DFT results

Within harmonic transition-state theory on rev-vdW-DF2, acac* + H2O* → Hacac* + OH* on Ru(10-11) (Hacac: acetylacetone (enol), acac: acetylacetonate) (remark: this method missed its lab check on barriers; the saddle is mainly another motion than the bond's breaking) is found to have a log10 of the forward rate constant in s⁻¹ (200 °C, per site at unit coverages) of 5.9, a log10 of the forward rate constant in s⁻¹ (300 °C, per site at unit coverages) of 6.9, a log10 of the forward rate constant in s⁻¹ (400 °C, per site at unit coverages) of 7.7 and a log10 of the backward rate constant in s⁻¹ (300 °C, per site at unit coverages) of 8.6.